DFT results

r²SCAN+rVV10 gives Ni10Na3O20 (space group P-1) a ΔE_f of -1.2 eV/atom.
r2SCAN predicts that Be2NbN3 (space group C2/c) has a density of 4.38 g/cm3, an energy above the convex hull of competing phases of 25 meV/atom and a cohesive energy of 5.86 eV/atom.
r2SCAN gives Pd2CaAs2 (space group I4/mmm) a V/N of 19 Å^3/atom.
In the lab, VGdO4 (I41/amd) shows a density of 5.47 g/cm³ (single crystal). r²SCAN+U gives VGdO4 (space group I4_1/amd) a density of 5.48 g/cm3 and an energy above the convex hull of competing phases of -216 meV/atom.